Computed values

1. underdense amorphous InGaZnO$_{4}$ of density 4.75 g/cm³, O atom (bonded to 1 Ga and 3 Zn at 1.81 to 2.32 Å), non-defective cell, melt-quench realization 3: r²SCAN with semicore states (remark: such values missed their lab check; a learned potential made the glass) ¹⁷O quadrupolar coupling constant C_Q 3.20 MHz